Computed values

According to r²SCAN, hexagonal Re2BC (space group No. 187) has a crystallographic density Dx of 16.10 g/cm³, an energy above the convex hull of competing phases of 37 meV/atom, a crystal binding energy relative to isolated atoms of 7.40 eV/atom and a DOS at EF of 0.20 per eV per atom.

As measured, MgAg (Pm-3m) has a formation enthalpy of -37.6 kJ/mol (B2). According to r²SCAN, B2 MgAg (space group Pm-3m) has a formation energy from the elements of -0.21 eV/atom.

According to r2SCAN+U, monoclinic Fe3MnZn2O8 (space group No. 12) has a bulk modulus of 180 GPa.

According to r²SCAN, a neutral vacancy on the O sublattice in cubic VCuSr2O6 (space group No. 225) (under oxygen-rich conditions) has an energy of formation of 0.58 eV.

According to r²SCAN, tetragonal Fe8TaSc3(112) surface (space group No. 115) has a surface energy σ of 2.38 J m⁻².

At the derived from HSE06, and from the study of doping limits (r2SCAN+rVV10, against HSE06's band edges) level, monoclinic Al3SbTe3 (space group No. 8) shows an energy difference between the n-type and p-type doping limits of 0.73 eV.

At the r²SCAN level, orthorhombic Os2YB2 (space group No. 70) shows a V/N of 14.6 Å³/atom.

According to r²SCAN, hexagonal PbZr4O2 (space group No. 194) has a bulk modulus of 146 GPa.